La₂Ni₃Si₂ (C2/m), (001) surface plane, 11.9 Å slab by hybrid DFT (HSE06) (remark: doubtful: it includes the strain energy of another functional's geometry) → γ_surf 1.30 J m-2
LaScPd₂Ga₂ (P3̄m1), (101̄0) surface plane, 3.8 Å slab by PET-MAD-S 1.6 (machine-learned potential) → γ_surf 1.49 J m-2
W₅Ag₃ (Immm), (100) surface plane, 8.3 Å slab by DFT (LDA) (remark: doubtful: it includes the strain energy of another functional's geometry) → γ_surf 2.83 J m-2
Y₂Ni₂Ga (Immm), (100) surface plane, 8.3 Å slab by MACE-MPA-0 (machine-learned potential) → γ_surf 1.23 J m-2